Simulation summary

[LDA] Ba2Sr2Se3Te [Pmmm]: volume = 33.5 Å³ per atom
[SevenNet-0 (machine-learned potential)] MnFe5Ge3 [P-31m], Mo at the Mn position (MoMn) (8-fold site), 1 in every 4 substituted: substitution energy = -0.13 eV
[PBEsol] Cu2InAlS4 [I-42m] (remark: without LO-TO splitting): highest zone-center phonon = 448 cm⁻¹
[HSE06] Ca4Au2Ge [R-3m], (10-11) surface, 12.9 Å thick film: calculated band gap = 0.00 eV
[r2SCAN] Ni2Pd2Cu [Cmcm]: transverse speed of sound in a polycrystal = 2.059 km/s, elastic Debye temperature = 297.8 K
[HSE06] Ga6P5Sb [Cm], Cd substituting for Ga (site 1 of 4), 1 in 18: substitution energy = 1.41 eV
[r2SCAN] HfZrPd2Cu2Al2 [P-4m2], neutral Hf monovacancy (VHf), 32-atom supercell, referenced to the pure elements: formation energy = 1.66 eV
[HSE06] Ni4GeSi [Pmn21], (100) surface, 5.6 Å film: density of states within about 0.2 eV of the Fermi level = 0.323 states/eV per atom